Calculated properties

compound	space group	case	functional	remark	result
Hf0.5Zr0.5O2:(Lu,Ta) in the polar Pca2₁ phase, on 3.12% and 3.12% of cation sites respectively	-	fully relaxed, single Hf15Zr15LuTaO64 SQS	r²SCAN+rVV10	not checked against measurements	a-axis lattice constant 5.251 Å; b 5.041 Å; unit-cell parameter c 5.065 Å
perovskite SrTiO3 with 1 Hf for Ti in 4 formula units	-	(001) film at -2% biaxial strain, space group P4	r²SCAN+rVV10	not checked against measurements; for one orientation of the dopants	strain energy E_strain relative to the zero-stress cell 25.9 meV per formula unit; ⟨σ_∥⟩ (tension positive) -4.9 GPa
peroxide defect formed by hole self-trapping (charge state +2) in amorphous In-Ga-Zn-O (In:Ga:Zn = 1:4:1)	-	mean across valence-band-edge sites	HISS	a learned potential made the glass; not checked against measurements, and a related check on crystals missed	E_c − ε(2+/0) 2.51 eV; ε(2+/0) − E_v 1.38 eV
beryllium	P63/mmc	brittle cleavage parallel to the (01-12) crystallographic plane, interlayer spacing 0.44 Å at the cleavage plane	r²SCAN+rVV10 on r²SCAN geometries	not checked against measurements	Griffith work of fracture after relaxation in a 1×1 in-plane cell (both fracture surfaces together) 4.98 J/m2; sum of the unrelaxed surface energies of the two cleavage faces (γ_1 + γ_2) 5.19 J/m2; maximum traction under rigid separation (estimated at the r2SCAN peak-traction opening) 40.7 GPa
Si–N bond cleavage in the silicon nitride cluster model Si(NHSiH3)3-NH2 by F⁻ with NH4⁺ in aqueous solution	-	with 3 extra water molecules treated explicitly, 1 mol L⁻¹ preassembled etchant, via an associative pathway	B3LYP-D4/C-PCM	this method missed its lab check; ωB97M-V's Si-N barriers are far below those from measured etch rates	Gibbs free energy increase at 25 °C between the two points that define the ωB97M-V barrier 61.3 kJ mol⁻¹
an isolated pair of neutral Mo and Bi atoms	-	lowest electronic state found, spin-unrestricted	scalar-relativistic CCSD(T)	unlike r2SCAN's	net unpaired electron count at an internuclear distance of 0.5 Å 3; net unpaired electron count at an internuclear distance of 1.5 Å 1
clean ruthenium (0001) versus OH-terminated amorphous SiO2 (4.1 OH/nm²)	-	initial uptake of RuO4 after the inhibitor butylamine (100 Pa; a layer with a one-molecule gap in each cell wherever it stays), at 10 Pa precursor	transition-state theory on optB88-vdW//r²SCAN+rVV10 (no better than guessing on published processes)	r2SCAN+rVV10 missed its lab check on sticking probabilities; first steps on ideal surfaces, not a film's selectivity; one patch of a glass that a learned potential made; the limits are for a further step that takes 1 s or no time; the slab has a lower form; this approach missed its lab check on selectivity; uptake on Ru(0001) may be too high	lower limit of log10 of the uptake-rate ratio Ru(0001)/SiO2 at 150 °C 10.1; lower limit of log10 of the uptake-rate ratio Ru(0001)/SiO2 at 250 °C 9.0; lower limit of log10 of the uptake-rate ratio Ru(0001)/SiO2 at 350 °C 8.2; upper estimate of log10 of the uptake rate on Ru(0001) relative to SiO2 at 150 °C 22.2; upper estimate of log10 of the uptake rate on Ru(0001) relative to SiO2 at 250 °C 21.1; upper estimate of log10 of the uptake rate on Ru(0001) relative to SiO2 at 350 °C 20.3
Sn-for-Se substitution in a freestanding 2H-phase MoSe2 monolayer	-	-	DFT-HSE06	such values missed their lab check	ε(1+/0) − E_v 0.19 eV; E_c − ε(1+/0) 1.78 eV; (+1/0) transition level referenced to vacuum -5.53 eV; ε(0/1-) − E_v 1.31 eV; E_c − ε(0/1-) 0.66 eV; (0/-1) transition level referenced to vacuum -4.41 eV
reaction RuOF4(g) + 1/2 CH3CH(CH3)OH(g) → Ru(s) + 3/2 CF2O(g) + 3/2 H2(g) + HF(g)	-	-	optB88-vdW//rev-vdW-DF2	this method missed its lab check, putting depositions too far uphill	electronic contribution to the reaction energy -1.40 eV; reaction Gibbs energy at 200 °C with all gaseous species at partial pressures of 1 bar -3.26 eV; reaction Gibbs energy at 300 °C with all gaseous species at partial pressures of 1 bar -3.58 eV; reaction Gibbs energy at 400 °C with all gaseous species at partial pressures of 1 bar -3.90 eV
the gas-phase dissociation Si3H8 → SiH(SiH3)2 + H	-	-	r²SCAN-D4//ωB97X-D3(BJ)	not checked against measurements	energy required to break the bond at T = 0 K 3.48 eV
Hf0.5Zr0.5O2 (polar orthorhombic Pca2₁) doped with La on 6.25% of the cation sublattice and charge-balanced by vacancies on 1.56% of O sites	-	Hf15Zr15La2O63 SQS supercell, one configuration, matched to the polar phase's (001) plane at -2% biaxial strain, own lowest-energy orientation	DFT (LDA)	not checked against measurements	shortest pseudocubic lattice parameter 4.922 Å; pseudocubic lattice parameter b_pc, with a_pc ≤ b_pc ≤ c_pc 5.121 Å; longest edge of the pseudocubic cell 5.247 Å
Ru substituting for Cu at the (101)[010] symmetric tilt grain boundary in θ-CuAl2	-	4.34 solute atoms per nm²	PBEsol + Landauer transport	the same calculation in r2SCAN missed its lab check on pure metals' clean boundaries; a lower structure of the clean boundary exists; may not be converged	additional specific resistance due to the solute 0.704 fΩ m²; RA 1.34 fΩ m²; mean reflection coefficient for electrons 57.5 %; conductance per area from the Landauer formula 0.4290 ×10¹⁵ S/m²
the reaction SiH3SiHSiH3* → SiH3SiH* + SiH3* on Si-terminated tetragonal WSi2(112)	-	-	optB88-vdW//rev-vdW-DF2	not checked against measurements	surface reaction energy ΔE, each adsorbate in its own cell -0.45 eV
aqueous cleavage of the Si-N bond of Si(OPO(OH)2)(OH)2-NHSiH3 (a cluster model of nitride in phosphoric acid) by HF2⁻	-	3 additional explicit water molecules, 1 M etchant, associative mechanism	ωB97M-V/C-PCM//B3LYP-D4	this method missed its lab check; the change with temperature is unreliable; ωB97M-V's Si-N barriers are far below those from measured etch rates	log10 of the per-bond transition state theory rate in s⁻¹ at 80 °C in 1 M etchant 6.1
amorphous In-Ga-Zn oxide (In:Ga:Zn = 1:3:2)	-	In atom (bonded to 5 O at 2.06 to 2.55 Å), defect-free, quenched sample 3	DFT-r2SCAN	such values missed their lab check, which had only other elements; a learned potential made the glass; the sign means little, as η is near 1	¹¹⁵In quadrupolar coupling constant C_Q 244 MHz; η (EFG) 0.97
HfO2 (polar orthorhombic Pca2₁) doped with Sr on 3.12% of the cation sublattice and charge-balanced by vacancies on 1.56% of O sites	-	Hf31SrO63 SQS supercell, one configuration, matched to the polar phase's (111) plane at +2% biaxial strain, own lowest-energy orientation	DFT (LDA)	not checked against measurements	shortest pseudocubic lattice parameter 5.024 Å; pseudocubic lattice parameter b_pc, with a_pc ≤ b_pc ≤ c_pc 5.052 Å; longest edge of the pseudocubic cell 5.235 Å